{"compound": "Ni2O8Te3", "space_group": "C2/c, monoclinic", "system": "(110) slab", "method": "the study of adsorption in HSE06+D4 (starting from r2SCAN's structures)", "E_ads of CO (HSE06+D4) [eV]": -0.48}
{"compound": "ordered CdSe0.75S0.25", "space_group": "Pmn21, orthorhombic", "method": "the study of doping limits (r2SCAN+rVV10, against HSE06's band edges)", "CBM energy minus n-type Fermi-level pinning energy [eV]": -0.84, "E_pin(p-type) − E_VBM [eV]": -0.17}
{"compound": "HgMgS4Zn2", "space_group": "I-4, tetragonal", "method": "hybrid DFT (HSE06)", "net spin moment [μB/atom]": 0.00}
{"compound": "Mg4Nb2O9", "space_group": "P-3c1", "method": "DFT (r2SCAN)", "particle elongation (Gibbs–Wulff construction)": 1, "flatness of the minimum-surface-energy crystal shape": 1.09, "fraction of the Wulff shape covered by the predominant {hkl} family [%]": 36, "Wulff-averaged surface energy [J m-2]": 1.30, "ΔE_f (5 nm particle) [eV atom⁻¹]": -2.908, "degree of sphericity of the equilibrium crystal habit": 0.94}
{"compound": "Ta4GaB", "space_group": "P4/mcc", "method": "DFT (r2SCAN)", "net spin moment [μB/atom]": 0.00}
{"compound": "Al7LuO44Te16", "space_group": "P1, triclinic", "method": "r2SCANh", "calculated E_g (with SOC) [eV]": 4.05, "crystal density [g/cm3]": 5.16, "formation energy with respect to competing phases [meV per atom]": 19}
{"compound": "GaNaP", "space_group": "C2/m, monoclinic", "method": "r2SCAN+rVV10", "shallow-donor binding energy in the hydrogenic effective-mass approximation [meV]": 16.3, "hydrogenic donor radius [Å]": 32.1, "static dielectric constant for point-charge screening": 13.7}
{"compound": "ordered Sn0.5Ge0.5Te", "space_group": "Pm, monoclinic", "system": "H_i defect", "method": "a hydrogen-like model (on r2SCAN+rVV10's band mass)", "remark": "a hydrogen-like estimate", "min(E_T − E_V, E_C − E_T) for the deepest defect level [eV]": 0.00, "defect acceptor level above the valence band edge [eV]": 0.00}